{"compound": "C diffusion along the Σ9 (114)[1-10] symmetric tilt grain boundary in bcc Mo", "method": "RPBE", "remark": "the same calculation in r2SCAN missed its lab check", "segregation energy relative to the most stable site in bulk Mo (negative = favourable) [eV]": -2.50}